## orthorhombic Cr3CuIr2Zr6 in Cmmm
DFT-PBEsol results
N(E) within ~0.4 eV of E_F: 0.860 states/eV per atom
spin polarization ratio near the Fermi energy: -26.28 %
Hill shear modulus: 57.63 GPa
modulus of elasticity (Hill average): 154.3 GPa
largest local magnetic moment (spin contribution): 0.905 μ_B
isotropic Poisson ratio (VRH): 0.339

## O1-NiO2 in P-3m1, +1.2% shear strain between [1-100] and [0001]
r2SCAN+D3(BJ) results
strain energy E_s: 0.043 meV per atom
τ: 0.114 GPa

## monoclinic BiIn2S2Sb in Cm
r2SCAN+D3(BJ) results
m_e*: 0.17 m₀

## trigonal Al2CuPt3 in P3m1, using the Ag3CuAl2 cell parameters
DFT-PBEsol results
N(E) within ~0.2 eV of E_F: 0.525 states/eV per atom

## trigonal Br3CsK2 in P-3m1
DFT-r2SCAN results
remark: without LO-TO splitting
top zone-centre optical mode: 143 cm-1

## orthorhombic Ca2GaPt2 in Immm, using the Ca2Pt2Sn cell parameters
PET-MAD-S 1.6 (machine-learned potential) results
lowest zone-center optical phonon frequency (negative if imaginary): 63.28 cm-1

## tetragonal In2OSi in I-42d
DFT-PBEsol results
heat of formation: -0.38 eV per atom

## rhombohedral ordered Hg0.4Zn0.6S0.4Te0.6 in R3m, (10-10) in-plane biaxial strain of +0.5%
DFT-r2SCAN results
lowest zone-center optical phonon frequency (negative if imaginary): 18.92 cm-1